monoclinic hafnium oxide (P21/c, #14), hafnium-site calcium adjacent to hafnium-site niobium, charge -2, spin 1/2, about C1 symmetry, nucleus: Hf with 7 O at 2.04 to 2.24 Å, 3.59 Å from the atom with the most spin; r2SCAN on HSE06 geometries (remark: hardly checked against measurements for such a metal; the isotropic part lacks core polarization); ¹⁷⁷Hf Fermi contact hyperfine interaction: 4.83 MHz; axial part (A∥ − A_iso)/2 of the ¹⁷⁷Hf hyperfine tensor: 0.22 MHz